Calculated properties

At the SevenNet-l3i5+D3(BJ) (machine-learned potential) level, NaBiTi<sub>2</sub>O<sub>6</sub> (P4mm) shows a minimum optical phonon frequency ω<sub>min</sub> at the Γ point (imaginary modes negative) of 74.45 1/cm. At the PBE level, SnWO5 (Pm) (+5.4% shear strain between [100] and [010]) (remark: doubtful: the cells may differ in a second way, such as a distortion that only some of them made, so their differences needn't come from the stated change) shows a hole effective mass (harmonic mean over directions) of 2.268 m0 and an E<sub>strained</sub> − E<sub>unstrained</sub> of 5.049 meV per atom. According to PBEsol, InNbO<sub>4</sub> (P-4m2) has an a of 3.504 angstrom, a lattice parameter c of 5.449 angstrom, a density of 6.742 g/cc, a mean nearest-neighbour (NN) spacing of 2.019 angstrom, a smallest first-neighbour distance of niobium of 1.951 angstrom and a distance from niobium to the furthest atom in its first coordination sphere of 1.951 angstrom. According to PBEsol, GaAlN<sub>2</sub> (P3m1) (remark: without LO-TO splitting) has a highest Γ-point phonon frequency of 700 1/cm. According to PET-OMat-S (machine-learned potential), ScTl2GaSe4 (P2/m) (remark: without LO-TO splitting) has a highest Γ-point phonon frequency of 245 1/cm. According to optB86b-vdW, a 2D slab of SnGeRhVS<sub>6</sub> (remark: doubtful) has an electron affinity (EA) of 4.02 eV. According to PET-OMAD-S (machine-learned potential), TiSiC<sub>2</sub> (P6<sub>3</sub>mc) (biaxially strained by +2% in the (0001) plane) has an E<sub>strained</sub> − E<sub>unstrained</sub> of 8.686 meV per atom and an average of the two in-plane principal stresses (tension taken as positive) of 5.626 GPa. At the SevenNet-0 (machine-learned potential) level, YScTe<sub>2</sub> (R-3m) (remark: without LO-TO splitting) shows a highest Γ-point phonon frequency of 201 1/cm.